Calculated properties

At the r²SCAN+rVV10 shifted to the HSE06 gap level, BaIn2Se2S2 (Cccm) shows a direct absorption edge (α = 1 μm⁻¹) of 3.11 eV, a theoretical absorption onset energy minus bandgap of 0.09 eV, a direct absorption edge (α = 10 μm⁻¹) of 3.74 eV, an optical absorption coefficient for vertical transitions at a wavelength of 589 nm of 0.00 per μm and a theoretical maximum power conversion efficiency of a 0.5 μm thick solar cell from direct absorption of 3.5 %.